Computed values

formula; method; remark; result
reaction of Al(N(CH3)2)3* with TaF5* to form Al(N(CH3)2)3F* and TaF4* on Al-terminated Al3Ta(110); harmonic transition-state theory on r2SCAN+rVV10//rev-vdW-DF2; "the same calculation in rev-vdW-DF2 missed its lab check on barriers; the barrier may be too low, as DFT didn't follow the whole path"; "200 °C forward rate constant per site at unit coverages, log10(k/s⁻¹) 4.0; 300 °C forward rate constant per site at unit coverages, log10(k/s⁻¹) 5.7; 400 °C forward rate constant per site at unit coverages, log10(k/s⁻¹) 6.8; log10 of the site-normalized backward rate constant in s⁻¹ at unit coverages, 300 °C 6.9"
the reaction Mo(NH3)Cl4* → MoCl4* + NH3* on Mo/N-terminated β-Mo2N(001); harmonic transition-state theory on optB88-vdW//rev-vdW-DF2; "the same calculation in rev-vdW-DF2 missed its lab check on barriers; only an estimate, as no saddle converged"; "log10 of the forward rate coefficient in s⁻¹ at 200 °C 3.1; log10 of the forward rate coefficient in s⁻¹ at 300 °C 5.2; log10 of the forward rate coefficient in s⁻¹ at 400 °C 6.7"